First-principles data

PBEsol+SOC predicts that Ti2TaC2Si [P3m1] has a near-Fermi-level density of states (DOS, window half-width ≈ 0.4 eV) of 0.327 states/eV per atom.
revTPSS gives a Mg_Ca center in NiCaH3 [R-3m] (1 out of 7) a near-Fermi-level density of states (DOS, window half-width ≈ 0.4 eV) of 0.167 states/eV per atom.
DFT (PBE) gives a neutral Vac_Cd center in Cd2PdPt [C2/m] (cell size N_atoms = 36) a near-Fermi-level density of states (DOS, window half-width ≈ 0.4 eV) of 0.477 states/eV per atom.
optB88-vdW predicts that a Hg_In center (next to 4 Sb) in In3PSb2 [P3m1] (1 out of 12) has a near-Fermi-level density of states (DOS, window half-width ≈ 0.4 eV) of 0.146 states/eV per atom.
r2SCAN meta-GGA gives a Si_Al center in AlRu2Mo [Fm-3m] (1 out of 8) a near-Fermi-level density of states (DOS, window half-width ≈ 0.4 eV) of 0.748 states/eV per atom.
revPBE gives Ru2BiTiO6 [R3] (remark: doubtful) a near-Fermi-level density of states (DOS, window half-width ≈ 0.4 eV) of 0.426 states/eV per atom and a spin polarization near the Fermi level of -33.69 %.
DFT (PBE) predicts that a neutral Si interstitial in HfTaSi2 [R-3m] (28-atom cell) has a near-Fermi-level density of states (DOS, window half-width ≈ 0.4 eV) of 0.474 states/eV per atom.
DFT (PBEsol) gives Ti3W3Al2C4 [P-3m1] a near-Fermi-level density of states (DOS, window half-width ≈ 0.4 eV) of 0.352 states/eV per atom.
optB88-vdW predicts that a neutral Vac_Se center (site 2 of 3) in MoTaSSe3 [P3m1] (cell size N_atoms = 24) (remark: doubtful) has a near-Fermi-level density of states (DOS, window half-width ≈ 0.4 eV) of 0.228 states/eV per atom.
r2SCAN meta-GGA gives TeSe [P4/mmm] a near-Fermi-level density of states (DOS, window half-width ≈ 0.4 eV) of 0.603 states/eV per atom.
DFT (PBE) predicts that C substituting for N (site 4 of 5) in Hf2ZrTi2N5 [Imm2] (10% C) has a near-Fermi-level density of states (DOS, window half-width ≈ 0.4 eV) of 0.367 states/eV per atom.
r2SCAN meta-GGA gives NiFeB2 [Pmc21] a near-Fermi-level density of states (DOS, window half-width ≈ 0.4 eV) of 0.359 states/eV per atom.
r2SCAN+rVV10 predicts that a neutral Vac_Ti center in ordered Ti0.5Zr0.5N [P4/mmm] (cell size N_atoms = 32) has a near-Fermi-level density of states (DOS, window half-width ≈ 0.4 eV) of 0.399 states/eV per atom.
DFT (PBE) predicts that a P_S center (next to 6 Mo) in MoTiCS [P-6m2] (P doping level: 12.5%) has a near-Fermi-level density of states (DOS, window half-width ≈ 0.4 eV) of 0.487 states/eV per atom.
DFT-LDA gives Ge7C [P-3m1] a near-Fermi-level density of states (DOS, window half-width ≈ 0.4 eV) of 0.121 states/eV per atom.
DFT (PBE) gives a neutral B_i center in PbAu2Na2Ge [Cm] (cell size N_atoms = 24) a near-Fermi-level density of states (DOS, window half-width ≈ 0.4 eV) of 0.267 states/eV per atom.
DFT (PBE) gives a neutral Vac_Fe center in cubic Laves phase Fe2Zr (cell size N_atoms = 24) a near-Fermi-level density of states (DOS, window half-width ≈ 0.4 eV) of 0.998 states/eV per atom, a spin polarization near the Fermi level of -13.82 % and a largest local magnetic moment (spin contribution) of 1.684 μB.
DFT (PBE) gives In3Ga2Sb5 [R3m] (remark: doubtful) a near-Fermi-level density of states (DOS, window half-width ≈ 0.4 eV) of 0.056 states/eV per atom.
LAK predicts that HfZrS2Te2 [Pm] has a near-Fermi-level density of states (DOS, window half-width ≈ 0.4 eV) of 0.146 states/eV per atom.
DFT (PBE) predicts that a neutral N_i center in delta-HfN (cell size N_atoms = 32) has a near-Fermi-level density of states (DOS, window half-width ≈ 0.4 eV) of 0.288 states/eV per atom.
DFT-LDA predicts that a neutral Ni_Si center (next to 2 Co, 2 Ni, 4 Si and 2 Ti) in Ni3CoTi2Si6 [Amm2] (cell size N_atoms = 24) has a near-Fermi-level density of states (DOS, window half-width ≈ 0.4 eV) of 0.485 states/eV per atom.
r2SCAN meta-GGA predicts that a Ga_Fe center (site 1 of 2) in Pt2Co5Fe3 [P4/mmm] (Ga doping level: 16.7%) has a near-Fermi-level density of states (DOS, window half-width ≈ 0.4 eV) of 0.564 states/eV per atom, a spin polarization near the Fermi level of -50.93 %, a total magnetic moment per cell of 34.23 μB and a largest local magnetic moment (spin contribution) of 3.043 μB.
DFT (PBE) predicts that TiTaSi4 [P21/m] has a near-Fermi-level density of states (DOS, window half-width ≈ 0.4 eV) of 0.417 states/eV per atom.
DFT (PBE) predicts that a Zr_Hf center in C15 Fe2Hf [Fd-3m] (Zr doping level: 25%) has a near-Fermi-level density of states (DOS, window half-width ≈ 0.4 eV) of 0.825 states/eV per atom, a spin polarization near the Fermi level of -11.07 %, a total magnetic moment per cell of 12.64 μB and a largest local magnetic moment (spin contribution) of 1.869 μB.
SCAN gives a neutral Vac_C center (next to 3 Ta and 3 W) in WTa3C2 [P3m1] (cell size N_atoms = 24) a near-Fermi-level density of states (DOS, window half-width ≈ 0.4 eV) of 0.461 states/eV per atom.
DFT (PBEsol) predicts that Cu substituting for Au in PtAu [P-6m2] (1 in 18) has a near-Fermi-level density of states (DOS, window half-width ≈ 0.4 eV) of 0.582 states/eV per atom.
rev-vdW-DF2 predicts that NbCrSe4 [Pmn21] has a near-Fermi-level density of states (DOS, window half-width ≈ 0.4 eV) of 0.454 states/eV per atom, a spin polarization near the Fermi level of 9.06 % and a largest local magnetic moment (spin contribution) of 2.445 μB.
DFT (PBE) gives 1T-PtSe2 a near-Fermi-level density of states (DOS, window half-width ≈ 0.4 eV) of 0.250 states/eV per atom.
DFT (PBEsol) predicts that ordered Hf0.2Ti0.8N [R-3m] has a near-Fermi-level density of states (DOS, window half-width ≈ 0.4 eV) of 0.395 states/eV per atom.
DFT (PBE) predicts that a neutral H_i center in B27 TiSi (cell size N_atoms = 32) has a near-Fermi-level density of states (DOS, window half-width ≈ 0.4 eV) of 0.413 states/eV per atom.
DFT-LDA predicts that Pd3Mn3Si2Ge [P-6] has a near-Fermi-level density of states (DOS, window half-width ≈ 0.4 eV) of 0.530 states/eV per atom, a spin polarization near the Fermi level of -48.72 % and a largest local magnetic moment (spin contribution) of 2.983 μB.
SCAN predicts that an In_Si center (10-fold site) in TaTiGe2Si2 [C2] (In doping level: 25%) has a near-Fermi-level density of states (DOS, window half-width ≈ 0.4 eV) of 0.289 states/eV per atom.